First-principles data

Calculations on LiCo6P4 (P-6m2) (-3% biaxial strain in the (11-20) plane) with PET-OMAD-S (machine-learned potential) yield an E_strained − E_unstrained of 24.03 meV/atom and an average in-plane stress (tensile positive) of -12.33 GPa. Calculations on EuZnSiSe4 (Ama2) with LDA yield a formation energy from the elements of -0.95 eV atom⁻¹.